Calculated properties

| crystal | space group | theory | result |
|---|---|---|---|
| KAlSb4 | #62 | r²SCAN+rVV10 | effective mass of holes in the a direction 0.16 m0; hole eff. mass (b direction) 0.59 m0; hole mass parallel to the c-axis 1.0 m0 |
| C7H7NO | #14 | r²SCAN+rVV10 | effective hole mass along a direction 6° from the a axis 2.4 m0; m_h* (6° from c*) 20 m0 |